Compound & Case & Theory & Remark & Length of the new La-O bond in the product [Å] \\
\hline
hydroxyl-covered (0001) face of hexagonal La2O3 with an areal density of 10.0 OH nm⁻² & reaction OH* + tBuOH → OtBu* + H2O (surface group's replacement), 1.20 nm² slab cell & r2SCAN+rVV10 & the product isn't quite the equation's & 2.54 \\